Rh2Sn in contact with 4H-SiC(0001) by DFT (r2SCAN) -> interfacial energy σ 0.78 J/m²
Ti3AlC2 on Si(001) by DFT (r2SCAN) -> interfacial energy σ -0.56 J/m²
iridium monosilicide in contact with silicon(110), with segregated Zn by DFT (r2SCAN) -> interfacial energy σ 0.99 J/m²
dicopper antimonide in contact with SiGe(001) by DFT (r2SCAN) -> interfacial energy σ 0.64 J/m²
ditantalum silicide in contact with aluminum nitride (0001) by DFT (r2SCAN) -> interfacial energy σ 2.43 J/m²
dicobalt silicide in contact with β-Ga2O3(100) by DFT (r2SCAN) -> interfacial energy σ 2.22 J/m²
Rh2Si in contact with silicon(110), with segregated Cl by DFT (r2SCAN) -> interfacial energy σ -0.07 J/m²
Ni3Si on BAs(001) by DFT (r2SCAN) -> interfacial energy σ 0.90 J/m²
HfB2 on AlSb(110) by DFT (r2SCAN) -> interfacial energy σ 2.17 J/m²
titanium monosilicide in contact with silicon(111), with segregated As by DFT (r2SCAN) -> interfacial energy σ 1.16 J/m²
Au3In in contact with germanium(110) by DFT (r2SCAN) -> interfacial energy σ 0.38 J/m²
TiAl on CdS(10-10) by DFT (r2SCAN) -> interfacial energy σ -0.01 J/m²
purple plague in contact with H-terminated diamond(110) by DFT (r2SCAN) -> interfacial energy σ 0.44 J/m²
Hf2Ga in contact with zinc oxide (000-1) by DFT (r2SCAN) -> interfacial energy σ -6.09 J/m²
GdSi on GaSb(001) by DFT (r2SCAN) -> interfacial energy σ 0.01 J/m²
MoPt2Si3 in contact with AlGaSb2(001) by DFT (r2SCAN) -> interfacial energy σ 0.51 J/m²
Pd2Ga in contact with 3C-SiC(001) by DFT (r2SCAN) -> interfacial energy σ 1.40 J/m²
Nb3Os in contact with c-BN(110) by DFT (r2SCAN) -> interfacial energy σ 3.78 J/m²
vanadium nitride in contact with diamond(111) by DFT (r2SCAN) -> interfacial energy σ 3.17 J/m²
VNi2Ga on SiGe(110) by DFT (r2SCAN) -> interfacial energy σ 0.56 J/m²
AuCu3 in contact with α-Ga2O3(0001) by DFT (r2SCAN) -> interfacial energy σ 1.41 J/m²
CoAl on InAlP2(001) by DFT (r2SCAN) -> interfacial energy σ 1.11 J/m²
HfMo2 on AlSb(001) by DFT (r2SCAN) -> interfacial energy σ 0.83 J/m²
tantalum trialuminide in contact with zinc oxide (0001) by DFT (r2SCAN) -> interfacial energy σ -2.69 J/m²